DFT results

PBE0-D3(BJ)//ωB97X-D3(BJ) run on reaction AsO(OH)(g) + e⁻ → AsO(g) + OH⁻(g) (remark: not checked against measurements) finished: thermodynamic threshold energy at 0 K = 2.29 eV
r2SCAN-D4//ωB97X-D3(BJ) run on gas-phase dissociative ionization e⁻ + Ru(allyl)Br(CO)2 → Ru(allyl)(CO)2 + Br⁺ + 2 e⁻ (remark: not checked against measurements) finished: thermodynamic threshold energy at 0 K = 14.58 eV